DFT results

Ni-terminated Ni2Si(100) surface (δ phase, cell edges b < a < c) dosed with Ni(CH2CHCH2)2 and then SiH2Cl2 during thermal ALD of Ni2Si, doses: 10 Pa for 2 s then 100 Pa for 10 s, with 5 s purges
functional: a mean-field microkinetic model on r²SCAN+rVV10//rev-vdW-DF2 (worse than guessing on published processes)
remark: this model missed its lab check; growth from the precursor alone may be false; the precursor already loosens a ligand as it lands; the model has no sink for the precursor's carbon, so any that stays limits growth; some by-products' volatility is assumed; unlimited, CVD-like growth from an endless supply of gas, off the film's composition, with solid C favoured; the amount may depend on the film's assumed reach
net Ni growth per cycle (200 °C): 43 atoms/nm²
net Si growth per cycle (200 °C): 87 atoms/nm²
net Ni growth per cycle (300 °C): 480 atoms/nm²
net Si growth per cycle (300 °C): 960 atoms/nm²

NiSi thermal ALD recipe (substrate: Ni/Si-terminated NiSi(111), pulse order: Ni(acac)2, SiCl4, H2), doses: 10 Pa for 2 s then 100 Pa for 10 s then 100 Pa for 10 s, with 5 s purges, acac: acetylacetonate
functional: a mean-field microkinetic model on RPBE//rev-vdW-DF2 (worse than guessing on published processes)
remark: this model missed its lab check; growth from the precursor alone may be false; the model has no sink for the precursor's carbon, so any that stays limits growth; saturation is unsure, as dense layers rebuild the surface; no growth of NiSi; that may be false, as this functional puts deposition too far uphill
net Ni growth per cycle (400 °C): 0.00 atoms/nm²
net Si growth per cycle (400 °C): 0.00 atoms/nm²

NiSi2 thermal ALD (Ni(acac)2/purge/Si2Cl6/purge/H2/purge) on the Si-terminated (111) surface of NiSi2, doses: 10 Pa for 2 s then 100 Pa for 10 s then 100 Pa for 10 s, with 5 s purges, acac: acetylacetonate
functional: a mean-field microkinetic model on r²SCAN+rVV10//rev-vdW-DF2 (worse than guessing on published processes)
remark: this model missed its lab check; the model has no sink for the precursor's carbon, so any that stays limits growth; some by-products' volatility is assumed; saturation is unsure, as dense layers rebuild the surface; no growth of NiSi2, with solid SiO2 favoured; that may be false, as this functional puts deposition too far uphill
net Ni growth per cycle (100 °C): 0.00 atoms/nm²
net Si growth per cycle (100 °C): 0.00 atoms/nm²
net Ni growth per cycle (300 °C): 0.00 atoms/nm²
net Si growth per cycle (300 °C): 0.00 atoms/nm²